Simulation summary

DFT-r2SCAN gives orthorhombic Zn$_{2}$Fe [Cmcm, no. 63] a permittivity at 633 nm (ε1) of -4.3 and a permittivity at 633 nm (ε2) of 19.